First-principles data

| compound | case | method | principal ¹³C hyperfine value (smallest in size) [MHz] | principal ¹³C hyperfine value (middle in size) [MHz] | principal ¹³C hyperfine value (largest in size) [MHz] | core-polarization part of the isotropic ¹³C hyperfine coupling [MHz] |
|---|---|---|---|---|---|---|
| 4H-SiC | Mg substitutional on Si next to a Si-on-C antisite defect, 4H polytype, charge -1, spin 1/2, on the quasi-cubic site of C and the quasi-cubic site of Si, about C3v symmetry, nucleus: C with 3 Si at 1.81 to 1.84 Å and 1 Mg at 2.03 Å, 3.17 Å from the atom with the most spin, mean of 3 alike | HSE06 | 18.5 | 18.5 | 37.0 | -6.34 |